DFT results

Q: What does DFT-LDA give for YRhIn2 (Cmcm) (remark: doubtful)?
A: The N(E) within ~0.2 eV of E_F is 0.543 states/eV per atom.

Task: estimate the DFT-LDA result for tetragonal NiAgPb₄ (#123).
Answer: N(E) within ~0.2 eV of E_F 0.511 states/eV per atom

Q: What does r2SCAN meta-GGA give for Hf3ZrCN3 (Pmmm)?
A: The N(E) within ~0.2 eV of E_F is 0.293 states/eV per atom.

Task: estimate the DFT (PBEsol) result for anti-NiAs-type NbN (-0.5% biaxial strain parallel to (11-20)).
Answer: N(E) within ~0.2 eV of E_F 0.205 states/eV per atom, mean carrier speed at the Fermi energy 4.815 10⁵ m/s, strain energy 1.156 meV per atom and average of the two in-plane principal stresses (tension taken as positive) -3.508 GPa

Q: What does MS0 give for cubic HfRhCuAl (#216)?
A: The N(E) within ~0.2 eV of E_F is 0.556 states/eV per atom and the mean carrier speed at the Fermi energy is 4.442 10⁵ m/s.

Q: What does r2SCAN+SOC give for tetragonal WSi (#129) (+1% uniaxial strain parallel to [100])?
A: The N(E) within ~0.2 eV of E_F is 0.221 states/eV per atom, the mean carrier speed at the Fermi energy is 4.576 10⁵ m/s, the strain energy is 1.257 meV per atom and the longitudinal stress in uniaxial tension (+) or compression (−) is 2.900 GPa.

Task: estimate the HSE06 hybrid DFT result for Pb2GeSi (P3m1) (on the lattice of Sn2GeSi).
Answer: N(E) within ~0.2 eV of E_F 0.226 states/eV per atom

Task: estimate the r2SCAN meta-GGA result for orthorhombic V₆MoW₃ (#38).
Answer: N(E) within ~0.2 eV of E_F 0.975 states/eV per atom

Task: estimate the r2SCAN+rVV10 result for L12 Fe3Pt (Pm-3m) (+2.4% biaxial strain in the (110) plane).
Answer: N(E) within ~0.2 eV of E_F 0.677 states/eV per atom, mean carrier speed at the Fermi energy 3.763 10⁵ m/s, spin polarisation near the Fermi level -69.21 %, largest local spin magnetic moment μ_spin 3.105 Bohr magnetons, strain energy -3.339 meV per atom and average of the two in-plane principal stresses (tension taken as positive) 2.043 GPa
In experiments on unstrained Fe3Pt (ordered fcc, Pm-3m), the ordered moment is 2.7 μB (for Fe).

Task: estimate the optB88-vdW result for tetragonal Sr₂P (#141).
Answer: N(E) within ~0.2 eV of E_F 0.810 states/eV per atom

Task: estimate the r2SCAN+rVV10 result for trigonal MoPtTe₄ (#164).
Answer: N(E) within ~0.2 eV of E_F 0.338 states/eV per atom, spin polarisation near the Fermi level 64.16 % and largest local spin magnetic moment μ_spin 2.285 Bohr magnetons

Q: What does r2SCAN+D3(BJ) give for black P (#64) (+4.5% shear, axes [100] and [001])?
A: The N(E) within ~0.2 eV of E_F is 0.020 states/eV per atom, the strain energy is 7.966 meV per atom and the τ is 2.915 GPa.